Within vdW-DF2, dimethylaluminium chloride adsorbed on adsorbate-free Au(111) (coverage 0.86 × 10¹⁴ cm⁻², molecular state) (remark: the real surface's reconstruction is left out) is found to have a shortest adsorbate–surface Al–Au distance of 2.86 Å.